At the revTPSS level, orthorhombic Ba₂O₆RuTi (Pmm2) shows a near-Fermi-level density of states (DOS, window half-width ≈ 0.2 eV) of 0.341 states/eV per atom, a spin polarization near the Fermi level of 18.02 % and a maximum atom-resolved spin moment of 0.502 μ_B.